t-sodium thiophosphate(110) by r2SCAN meta-GGA (remark: perhaps lowered by a distortion) → surface energy γ 0.3 J/m^2
KAlO2 in Fd-3m, (110) surface by r2SCAN meta-GGA (remark: perhaps lowered by a distortion) → surface energy γ 1.1 J/m^2
Cu₂HgGeTe₃S(112̄) in Cm by r²SCAN+rVV10 → surface energy γ 0.5 J/m^2
Y₂Ga(100) in Pnma by r²SCAN+rVV10 → surface energy γ 1.3 J/m^2
HfTiN(100) in Cmmm by r2SCAN meta-GGA → surface energy γ 2.2 J/m^2
La2Y2O in P4/mmm, (112) surface by r²SCAN+rVV10 → surface energy γ 1.2 J/m^2
Fe₅IrSi₂(111) in P4̄m2 by r2SCAN meta-GGA → surface energy γ 2.2 J/m^2
Na13Cd3 in Amm2, (101) surface by r²SCAN+rVV10 → surface energy γ 0.3 J/m^2